Q: What does G₀W₀@r²SCAN give for Au2BaGeS4 [I222]?
A: The lifetime of electrons 15 eV above the conduction bottom by G0W0 is 0.63 fs.

Task: estimate the G₀W₀@r²SCAN result for Ag3VS4 [P-43m].
Answer: lifetime of electrons 15 eV above the conduction bottom by G0W0 0.58 fs